We ran transition-state theory on ωB97M-V//r²SCAN+rVV10 on Hf(NO3)4 adsorbed on a full inhibitor layer of acetic acid (bound by AcOH + OH* → C2H3O2* + H2O; 3.4 per nm²), less one molecule per cell, on a-SiO$_{2}$ (4.1 OH/nm²) (supercell area 1.45 nm², p$_{gas}$ = 10 Pa) (remark: not checked against measurements; one patch of a glass that a learned potential made; the slab has a lower form; with estimated vibrations) and found that its log10 of the equilibrium fractional coverage by the intact molecule, ignoring reactions (250 °C) is -1.6.